Formula & System & Method & Remark & Result \\
\hline
Si(100)-(2×1), with one H on each dimer atom & reaction Si-H* + MgCp2 → Si-C5H5* + MgH(C5H5) (ligand's swap with surface hydrogen), 1.18 nm² cell & HSE06-D3(BJ)//r2SCAN+rVV10 & not checked against measurements & Ea (from the adsorbed state) 1.57 eV; ΔE‡ relative to separated reactants 0.95 eV; reverse energy barrier from the product state before desorption 0.26 eV; overall Ea (max. rise from any state to a later state, incl. desorption) 1.66 eV \\
Si0.5Ge0.5(100)-(2×1) surface, each dimer atom capped by one Cl & etch step (*Si)SiCl3 + H(g) → *Si• + SiHCl3(g) (H• breaking the last Si-Si back bond; once the site has reacted with 2 Cl2), one Si at the site starts with bonds of 2.05, 2.06 and 2.06 Å to Cl and 2.46 Å to another Si, simulation cell of 1.22 nm² & HSE06-D3(BJ)//r2SCAN+rVV10 with a CCSD(T) cluster correction & this method missed its lab check on barriers; includes the strain of a crowded layer; one random arrangement of the alloy; semilocal DFT tends to lower or remove radicals' barriers; the saddle covers only part of the step & intrinsic activation energy (relative to the adsorbed reactant) 0.50 eV; energy of the transition state relative to the isolated reactants 0.49 eV \\
amorphous SiO2 surface with OSiMe3 and OH coverages of 2.1 and 2.1 nm⁻², respectively & etch step (*O)3Si(OSi(CH3)3) + HF(g) + NH3(g) → (*O)2SiF(OSi(CH3)3) + *OH + NH3(g) (HF breaking the Si-O back bond, with NH3 as the proton's relay), four-coordinate Si site, Si-O = 1.59/1.61/1.65/1.65 Å in the initial state, 1.61 Å bond dissociates, 1.45 nm² periodic cell & rev-vdW-DF2//r2SCAN+rVV10 & r2SCAN+rVV10 missed its lab check on barriers; one patch of a glass that a learned potential made; one site of one small amorphous model & energy barrier from the adsorbed reactants to the transition state 0.88 eV; E(TS) − E(separated reactants) -0.57 eV; backward activation energy Ea,b (adsorbed products as reference) 0.21 eV \\
Ge(100)-(2×1):H with one H per dimer atom & etch step (*Ge)2(*GeH)GeH + H2O(g) → (*Ge)2GeH(OH) + *GeH2 (H2O breaking the Ge-Ge dimer bond), simulation cell of 1.28 nm² & r2SCAN+rVV10 & this method missed its lab check on barriers & energy barrier from the adsorbed reactants to the transition state 1.37 eV; largest energy rise from any state to a later one on the reaction profile (overall barrier) 1.37 eV \\
H-terminated GaN(0001) apart from the reaction site & reaction H2O(g) + C2H5* → OH* + C2H6(g) (exchange with a surface group; the molecule's H atom bonds to the surface group's C atom, and the rest of the molecule stays on the surface) at a surface Ga atom, 0.75 ML H coverage, H on an adjacent Ga, 1.05 nm² surface cell & rev-vdW-DF2//r2SCAN+rVV10 & not checked against measurements & activation barrier from the adsorbed state 0.89 eV; apparent activation energy (TS relative to the separated reactants) -0.29 eV; energy barrier of the reverse surface reaction, from adsorbed products 0.60 eV \\
otherwise H-terminated Ge(001)-(2×1) & reaction AsH2C(CH3)3(g) → AsHC(CH3)3* + H* (dissociative adsorption; AsHC(CH3)3 goes to the Ge atom and H to the Sn atom) at the two atoms of one dimer (bare Ge and bare Sn), A = 2.56 nm² per surface cell & HSE06-D3(BJ)//r2SCAN+rVV10 & r2SCAN+rVV10 missed its lab check on barriers & activation barrier from the adsorbed state 0.95 eV; apparent activation energy (TS relative to the separated reactants) -0.57 eV; reverse barrier 1.23 eV \\
β-Si3N4(0001) with 6.0 NH2 and 6.0 NH per nm² & etch step (*N)2(*NH)Si(OCH3) + HCl(g) → (*N)2(*NH)SiCl + CH3OH(g) (HCl replacing OCH3), 1.50 nm² cell & r2SCAN+rVV10 & this method missed its lab check on barriers; a higher saddle may lie on the way; a proton is already shared or passed in the adsorbed state; the saddle may be that of another motion & energy barrier from the adsorbed reactants to the transition state 2.34 eV \\
clean GaAs(001)-β2(2×4) & reaction AsH2C(CH3)3(g) → AsHC(CH3)3* + H* (dissociative adsorption) at the two atoms of one dimer (bare As and bare As), the dimer is a top one, 2.55 nm² cell & r2SCAN+rVV10 & this method missed its lab check on barriers; a higher saddle may lie on the way; the adsorbed state is at another site & activation barrier from the adsorbed state 2.79 eV \\
bare Pt(111) & reaction Co(C5H5)(CO)* → Co(C5H5)* + CO* (further dissociation; following CoCp(CO)2 → Co(C5H5)(CO)* + CO*; the grafted Co is bonded to three Pt of the surface), 1.07 nm² cell & r2SCAN+rVV10 & not checked against measurements; its electronic state is in doubt & Ea (relative to the path's starting point) 0.27 eV; reverse barrier 0.59 eV \\
bare wurtzite ZnO(10-10) & reaction H2 → H* + H* (dissociative adsorption), in-plane supercell area of 1.34 nm² & r2SCAN+rVV10 & this method missed its lab check on barriers & Ea (from the adsorbed state) 0.17 eV; ΔE‡ relative to separated reactants -0.05 eV; maximum cumulative rise in energy from any state to a later one on the reaction profile, net of any dips 0.17 eV \\
monoclinic HfO2(-111) hydroxylated to 2.3 terminal OH/nm² and 2.3 bridging OH/nm² & reaction O-H* + Si2H6 → O-SiH3* + SiH4 (first ligand exchange), in-plane supercell area of 1.31 nm² & HSE06-D3(BJ)//r2SCAN+rVV10 & r2SCAN+rVV10 missed its lab check on barriers & Ea (from the adsorbed state) 0.73 eV; ΔE‡ relative to separated reactants -0.14 eV; reverse energy barrier from the product state before desorption 1.60 eV; overall Ea (max. rise from any state to a later state, incl. desorption) 0.73 eV \\
hydrogenated amorphous silicon, with 10% H (modelled as H12Si108) & reaction Si-H + HCl → Si-Cl + H2 of one molecule with one Si-H bond, at one 1.5 Å bond picked as typical, with the attacked Si bonded to H at 1.50, Si at 2.33, Si at 2.35 and Si at 2.48 Å, and the leaving H to 1 Si & PBE0-D3(BJ) on r2SCAN+rVV10 geometries & barely checked against measurements; a learned potential made the glass; probably about 0.2 eV too low, to judge by coupled cluster on molecules & E_act with respect to the molecule's most favorable state next to the bond 0.34 eV \\
a-Si2N2O (1.7 NH2 nm⁻², 3.4 OH nm⁻², 3.4 NH nm⁻²) & etch step (*NH)(*O)Si(OH)2 + H2O(g) → (*O)Si(OH)3 + *NH2 (H2O breaking the Si-N back bond; once the site has reacted with 1 H2O), Si site with initial Si-O bond lengths of 1.62, 1.63 and 1.66 Å and Si-N of 1.71 Å, cleavage of the 1.71 Å bond, 1.18 nm² surface cell & HSE06-D3(BJ)//r2SCAN+rVV10 & r2SCAN+rVV10 missed its lab check on barriers; its edge-sharing tetrahedra may be unusually reactive; one patch of a glass that a learned potential made; one site of one small amorphous model; the surface is metastable, as it has a lower form & energy barrier from the adsorbed reactants to the transition state 2.18 eV; E(TS) − E(separated reactants) 1.46 eV; reverse barrier 0.48 eV \\
bare AlN(10-10) & reaction SiH4(g) → SiH3* + H* (dissociative adsorption; SiH3 goes to the Al atom and H to the N atom) at two top atoms that face each other across a trough (bare Al and bare N), A = 1.23 nm² per surface cell & RPBE//r2SCAN+rVV10 & r2SCAN+rVV10 missed its lab check on barriers & activation barrier from the adsorbed state 0.54 eV; apparent activation energy (TS relative to the separated reactants) 0.51 eV; reverse barrier 1.55 eV \\
H-terminated diamond(111), one H per top-layer C atom & etch step (*C)3CH + CH3(g) → (*C)3C• + CH4(g) (CH3• taking H), simulation cell of 0.88 nm² & HSE06-D3(BJ)//r2SCAN+rVV10 & this method missed its lab check on barriers; semilocal DFT tends to lower or remove radicals' barriers & energy barrier from the adsorbed reactants to the transition state 0.38 eV; E(TS) − E(separated reactants) 0.26 eV; backward activation energy Ea,b (adsorbed products as reference) 0.70 eV \\
Ta(110) with 3.3×10¹⁴ cm⁻² Cl adsorbed on the terrace & etch step *TaCl2 + *Cl → TaCl3(g) (the Ta is an adatom, and takes Cl from the terrace), surface area of 1.23 nm² per cell & r2SCAN+rVV10 & not checked against measurements; a higher saddle may lie on the way; other bonds change too & activation barrier 0.59 eV; transition-state energy relative to the adsorbed products 0.39 eV; overall activation barrier including product desorption (maximum energy increase from any state to a subsequent one) 5.50 eV \\
otherwise adsorbate-free InP(110) surface & reaction H* + H* → H2(g) (recombinative desorption) at two bonded surface atoms (In-H and P-H), A = 1.47 nm² per surface cell & rev-vdW-DF2//r2SCAN+rVV10 & r2SCAN+rVV10 missed its lab check on barriers; a higher saddle may lie on the way & activation barrier 1.58 eV; energy barrier of the reverse surface reaction, from adsorbed products 1.48 eV \\
clean α-MoO3(010) & ligand transfer O* + POCl3 → O-POCl2* + Cl*, which hands Cl to a top Mo atom (originally bonded to 6 O), surface area of 1.29 nm² per cell & rev-vdW-DF2//r2SCAN+rVV10 & not checked against measurements; the slab may be too thin & intrinsic activation energy (relative to the adsorbed reactant) 2.06 eV; energy of the transition state relative to the isolated reactants 1.69 eV; reverse barrier 1.32 eV; effective activation energy Ea,eff (largest uphill climb from any state to a later one) 2.06 eV \\
clean GaP(001)-2×4 reconstruction with mixed dimers & reaction Si2H6(g) → SiH3* + SiH3* (dissociative adsorption; SiH3 goes to the Ga atom and SiH3 to the P atom) at the two atoms of one dimer (bare Ga and bare P), in-plane supercell area of 2.36 nm² & rev-vdW-DF2//r2SCAN+rVV10 & r2SCAN+rVV10 missed its lab check on barriers; the path's product lies well above the lowest & Ea (from the adsorbed state) 0.97 eV; ΔE‡ relative to separated reactants 0.59 eV; reverse barrier 0.52 eV; maximum cumulative rise in energy from any state to a later one on the reaction profile, net of any dips 0.97 eV \\
borosilicate glass with four B to 15 Si (modelled as Si30B8O72) & reaction Si-O + NH3 → Si-NH2 + H-O of one molecule with one Si-O bond, mean over 3 typical bonds & PBE0-D3(BJ) on r2SCAN+rVV10 geometries & barely checked against measurements; the glass is a bond-switching model; probably about 0.2 eV too low, to judge by coupled cluster on molecules; at some sites it includes the molecule's move from another atom, where it may react more easily & E_act with respect to the molecule's most favorable state next to the bond 2.07 eV \\
clean rutile-type SnO2(110) & etch step *OH + *OH → *O + H2O(g) (H2O forming from OH and a neighbouring OH; once the site has reacted with 2 HBr), simulation cell of 1.29 nm² & r2SCAN+rVV10 & not checked against measurements; sensitive to the slab's thickness; the initial surface may have a lower form & energy barrier 2.36 eV; backward activation energy Ea,b (adsorbed products as reference) 0.69 eV \\
H-covered 3C-SiC(001)-2×1 & reaction CH4(g) + H* → CH3* + H2(g) (exchange with a surface group; the two bonds swap partners) at a surface Si atom, 1.52 nm² cell & HSE06-D3(BJ)//r2SCAN+rVV10 & not checked against measurements & activation barrier from the adsorbed state 3.24 eV; apparent activation energy (TS relative to the separated reactants) 3.10 eV; energy barrier of the reverse surface reaction, from adsorbed products 2.84 eV; effective energy barrier including the desorption step (largest climb from any state to any later state) 3.24 eV \\
clean InAs(001)-β2(2×4) & reaction Si2H6(g) → SiH3* + SiH3* (dissociative adsorption; SiH3 goes to the In atom and SiH3 to the As atom) at a threefold atom at the trench's edge and the dimer atom that it bears (bare In and bare As), 2.96 nm² cell & RPBE//r2SCAN+rVV10 & r2SCAN+rVV10 missed its lab check on barriers & activation barrier from the adsorbed state 1.29 eV; apparent activation energy (TS relative to the separated reactants) 1.62 eV; maximum uphill energy along the reaction pathway, from any state to any later one 1.62 eV \\
hydroxylated monoclinic ZrO2(-111), with 4.5 bridging OH per nm² & reaction O-H* + Sn(NMe2)4 → O-Sn(NMe2)3* + HNMe2 (first ligand exchange), 1.33 nm² cell & HSE06-D3(BJ)//r2SCAN+rVV10 & r2SCAN+rVV10 missed its lab check on barriers & Ea (from the adsorbed state) 0.07 eV; ΔE‡ relative to separated reactants -2.31 eV; reverse energy barrier from the product state before desorption 0.18 eV \\